Computed values

compound  symmetry  system  functional  electronic permittivity by independent particles on HSE06's bands  Abbe number on HSE06's bands
orthorhombic VNbO5  Pnma  wavelength: 350  HSE06 with independent particles  4.18  15.0